Simulation summary

crystal  case  method  remark  activation barrier relative to the adsorbed state [eV]  ΔE_TS (vs. separated reactants) [eV]
Si(100)-(2×1), with one Cl on each dimer atom  reaction Cl* + SiH3Cl → H* + SiH2Cl2, 1.18 nm² cell  HSE06-D3(BJ)//r2SCAN+rVV10  r2SCAN+rVV10 missed its lab check on barriers  1.45  1.20